Simulation summary

| compound | symmetry | system | method | migration barrier for interstitial H along the easiest path, by a learned potential [eV] |
|---|---|---|---|---|
| Fe₂O₃ | No. 36 | ion: H, by: interstitial, directions: 1 | a learned potential (on structures that it relaxed and DFT didn't) | 0.25 |
| Mg2TiO4 | Pnma | ion: H, by: interstitial, directions: 1 | a learned potential (on structures that it relaxed and DFT didn't) | 0.64 |